Calculated properties

Task: estimate the HSE06 hybrid DFT result for CuAgBa2Se2F2 (space group P-4m2, #115).
Answer: electronic part of the relative permittivity (εel) 4.95, refraction index 2.22, optical birefringence 0.298, electronic zero-frequency reflectivity R(0) 0.144 and high-frequency polarizability α∞ 23.4 Å³ per formula unit

Q: What does r2SCAN and r2SCAN+rVV10 give for Cd4TeSe2S (space group I-42m, #121)?
A: The electronic part of the relative permittivity (εel) is 6.57, the ionic dielectric constant is 3.43, the refraction index is 2.56, the optical birefringence is 0.012, the electronic zero-frequency reflectivity R(0) is 0.193 and the high-frequency polarizability α∞ is 35.9 Å³ per formula unit.

Q: What does HSE06 hybrid DFT give for Mn3Ca2O8 (space group C2/m, #12)?
A: The electronic part of the relative permittivity (εel) is 4.87, the refraction index is 2.21, the optical birefringence is 0.468, the electronic zero-frequency reflectivity R(0) is 0.141 and the high-frequency polarizability α∞ is 20.2 Å³ per formula unit.

Task: estimate the HSE06 hybrid DFT result for HfP2S6 (space group R3).
Answer: electronic part of the relative permittivity (εel) 5.47, refraction index 2.34, optical birefringence 0.419, electronic zero-frequency reflectivity R(0) 0.161 and high-frequency polarizability α∞ 29.9 Å³ per formula unit

Task: estimate the r2SCAN meta-GGA result for ZrK2O3 (space group Pnma, #62).
Answer: electronic part of the relative permittivity (εel) 2.94, ionic dielectric constant 5.62, refraction index 1.71, optical birefringence 0.125, electronic zero-frequency reflectivity R(0) 0.069 and high-frequency polarizability α∞ 10.0 Å³ per formula unit

Task: estimate the r2SCAN meta-GGA result for Ba2SrB2O6 (space group C2/m, #12).
Answer: electronic part of the relative permittivity (εel) 3.17, ionic dielectric constant 9.41, refraction index 1.78, optical birefringence 0.101, electronic zero-frequency reflectivity R(0) 0.079 and high-frequency polarizability α∞ 16.2 Å³ per formula unit

Task: estimate the HSE06 hybrid DFT result for spinel Fe2MnO4 (space group Fd-3m, #227).
Answer: electronic part of the relative permittivity (εel) 5.33, refraction index 2.31, optical birefringence 0.000, electronic zero-frequency reflectivity R(0) 0.156 and high-frequency polarizability α∞ 10.9 Å³ per formula unit
In the lab, Fe2MnO4 (Fd-3m) shows a refractive index of 2.3 (jacobsite, at 589 nm).

Task: estimate the r2SCAN and r2SCAN+rVV10 result for SrSb2O4 (space group C2/m, #12).
Answer: electronic part of the relative permittivity (εel) 4.03, ionic dielectric constant 11.8, refraction index 2.01, optical birefringence 0.227, electronic zero-frequency reflectivity R(0) 0.112 and high-frequency polarizability α∞ 15.1 Å³ per formula unit

Task: estimate the HSE06 hybrid DFT result for Pt2PdCoO6 (space group Cmmm, #65).
Answer: electronic part of the relative permittivity (εel) 7.22, refraction index 2.69, optical birefringence 0.177, electronic zero-frequency reflectivity R(0) 0.209 and high-frequency polarizability α∞ 17.9 Å³ per formula unit

Task: estimate the HSE06 hybrid DFT result for CaS2C2N2 (space group C2/c, #15).
Answer: electronic part of the relative permittivity (εel) 3.41, refraction index 1.85, optical birefringence 0.325, electronic zero-frequency reflectivity R(0) 0.089 and high-frequency polarizability α∞ 12.9 Å³ per formula unit

Q: What does HSE06 hybrid DFT give for GaInF4 (space group C2/c, #15)?
A: The electronic part of the relative permittivity (εel) is 3.27, the refraction index is 1.81, the optical birefringence is 0.214, the electronic zero-frequency reflectivity R(0) is 0.083 and the high-frequency polarizability α∞ is 8.79 Å³ per formula unit.

Task: estimate the HSE06 hybrid DFT result for ZnAg2F5 (space group Cc, #9).
Answer: electronic part of the relative permittivity (εel) 6.27, refraction index 2.50, optical birefringence 1.175, electronic zero-frequency reflectivity R(0) 0.184 and high-frequency polarizability α∞ 16.5 Å³ per formula unit

Task: estimate the r2SCAN meta-GGA result for chlorapatite (Ca5P3O12Cl) (space group P63/m, #176).
Answer: electronic part of the relative permittivity (εel) 2.88, ionic dielectric constant 8.62, refraction index 1.70, optical birefringence 0.007, electronic zero-frequency reflectivity R(0) 0.067 and high-frequency polarizability α∞ 25.1 Å³ per formula unit
In experiments on Ca5P3O12Cl (P63/m), the refractive index is 1.665 (chlorapatite, hexagonal, at 589 nm, along c). In experiments on Ca5P3O12Cl (chlorapatite), the size of the birefringence is 0.0009 (at 589 nm, synthetic).

Task: estimate the HSE06 hybrid DFT result for PaRbF6 (space group Cmme, #67).
Answer: electronic part of the relative permittivity (εel) 2.09, refraction index 1.44, optical birefringence 0.118, electronic zero-frequency reflectivity R(0) 0.033 and high-frequency polarizability α∞ 9.37 Å³ per formula unit

Q: What does HSE06 hybrid DFT give for TiCr2Ag2Se6 (space group P-31m, #162)?
A: The electronic part of the relative permittivity (εel) is 12.0, the refraction index is 3.47, the optical birefringence is 0.543, the electronic zero-frequency reflectivity R(0) is 0.305 and the high-frequency polarizability α∞ is 43.6 Å³ per formula unit.

Task: estimate the HSE06 hybrid DFT result for NbPr3O4Cl6 (space group P63/m, #176).
Answer: electronic part of the relative permittivity (εel) 3.83, refraction index 1.96, optical birefringence 0.093, electronic zero-frequency reflectivity R(0) 0.105 and high-frequency polarizability α∞ 32.8 Å³ per formula unit

Q: What does r2SCAN meta-GGA give for PdCs3H5 (space group P4/mbm, #127)?
A: The electronic part of the relative permittivity (εel) is 3.20, the ionic dielectric constant is 6.77, the refraction index is 1.79, the optical birefringence is 0.047, the electronic zero-frequency reflectivity R(0) is 0.080 and the high-frequency polarizability α∞ is 21.1 Å³ per formula unit.

Task: estimate the HSE06 hybrid DFT result for Al4VO7 (space group Cmcm).
Answer: electronic part of the relative permittivity (εel) 2.89, refraction index 1.70, optical birefringence 0.035, electronic zero-frequency reflectivity R(0) 0.067 and high-frequency polarizability α∞ 12.7 Å³ per formula unit

Q: What does HSE06 hybrid DFT give for PbC12N4H10Cl2 (space group P-1, #2)?
A: The electronic part of the relative permittivity (εel) is 3.27, the refraction index is 1.81, the optical birefringence is 0.511, the electronic zero-frequency reflectivity R(0) is 0.083 and the high-frequency polarizability α∞ is 37.2 Å³ per formula unit.

Task: estimate the HSE06 hybrid DFT result for ZnBaGeSe4 (space group Ama2, #40).
Answer: electronic part of the relative permittivity (εel) 5.45, refraction index 2.33, optical birefringence 0.233, electronic zero-frequency reflectivity R(0) 0.160 and high-frequency polarizability α∞ 28.5 Å³ per formula unit

Q: What does r2SCAN meta-GGA give for In2GaAlS6 (space group C2/c)?
A: The electronic part of the relative permittivity (εel) is 5.71, the ionic dielectric constant is 5.46, the refraction index is 2.39, the optical birefringence is 0.063, the electronic zero-frequency reflectivity R(0) is 0.168 and the high-frequency polarizability α∞ is 33.7 Å³ per formula unit.

Task: estimate the r2SCAN and r2SCAN+rVV10 result for PtSeS (space group C2/m, #12).
Answer: electronic part of the relative permittivity (εel) 13.0, ionic dielectric constant 0.80, refraction index 3.61, optical birefringence 1.104, electronic zero-frequency reflectivity R(0) 0.320 and high-frequency polarizability α∞ 12.2 Å³ per formula unit

Q: What does r2SCAN meta-GGA give for Ca5Si2N6 (space group C2/c, #15)?
A: The electronic part of the relative permittivity (εel) is 4.81, the ionic dielectric constant is 16.5, the refraction index is 2.19, the optical birefringence is 0.045, the electronic zero-frequency reflectivity R(0) is 0.140 and the high-frequency polarizability α∞ is 24.6 Å³ per formula unit.

Task: estimate the r2SCAN+U and HSE06 result for V3SnO9 (space group Cc, #9).
Answer: electronic part of the relative permittivity (εel) 3.91, ionic dielectric constant 5.48, refraction index 1.98, optical birefringence 0.082, electronic zero-frequency reflectivity R(0) 0.108 and high-frequency polarizability α∞ 24.7 Å³ per formula unit

Q: What does HSE06 hybrid DFT give for AuCaSrSb (space group F-43m, #216)?
A: The electronic part of the relative permittivity (εel) is 23.5, the refraction index is 4.85, the optical birefringence is 0.000, the electronic zero-frequency reflectivity R(0) is 0.433 and the high-frequency polarizability α∞ is 23.5 Å³ per formula unit.

Q: What does r2SCAN and HSE06 give for Cs2Na2IrO4 (space group C2/m)?
A: The electronic part of the relative permittivity (εel) is 3.58, the ionic dielectric constant is 6.14, the refraction index is 1.89, the optical birefringence is 0.159, the electronic zero-frequency reflectivity R(0) is 0.095 and the high-frequency polarizability α∞ is 18.2 Å³ per formula unit.

Task: estimate the r2SCAN meta-GGA result for LuP3O9 (space group Cc).
Answer: electronic part of the relative permittivity (εel) 2.47, ionic dielectric constant 3.15, refraction index 1.57, optical birefringence 0.022, electronic zero-frequency reflectivity R(0) 0.050 and high-frequency polarizability α∞ 14.6 Å³ per formula unit

Q: What does r2SCAN+U and HSE06 give for VSiF6 (space group R-3, #148)?
A: The electronic part of the relative permittivity (εel) is 2.07, the ionic dielectric constant is 2.07, the refraction index is 1.44, the optical birefringence is 0.006, the electronic zero-frequency reflectivity R(0) is 0.032 and the high-frequency polarizability α∞ is 5.77 Å³ per formula unit.

Q: What does r2SCAN meta-GGA give for Ca10P6O24Se (space group P-3, #147)?
A: The electronic part of the relative permittivity (εel) is 2.98, the ionic dielectric constant is 10.6, the refraction index is 1.73, the optical birefringence is 0.006, the electronic zero-frequency reflectivity R(0) is 0.071 and the high-frequency polarizability α∞ is 50.6 Å³ per formula unit.

Q: What does r2SCAN+U and HSE06 give for CrInScF6 (space group C2, #5)?
A: The electronic part of the relative permittivity (εel) is 2.43, the ionic dielectric constant is 8.17, the refraction index is 1.56, the optical birefringence is 0.014, the electronic zero-frequency reflectivity R(0) is 0.048 and the high-frequency polarizability α∞ is 12.3 Å³ per formula unit.

Q: What does HSE06 hybrid DFT give for BaZr4(AsO4)6 (space group R-3)?
A: The electronic part of the relative permittivity (εel) is 2.93, the refraction index is 1.71, the optical birefringence is 0.022, the electronic zero-frequency reflectivity R(0) is 0.069 and the high-frequency polarizability α∞ is 53.1 Å³ per formula unit.

Task: estimate the HSE06 hybrid DFT result for rhombohedral perovskite CsGeCl3.
Answer: electronic part of the relative permittivity (εel) 3.74, refraction index 1.93, optical birefringence 0.043, electronic zero-frequency reflectivity R(0) 0.101 and high-frequency polarizability α∞ 17.5 Å³ per formula unit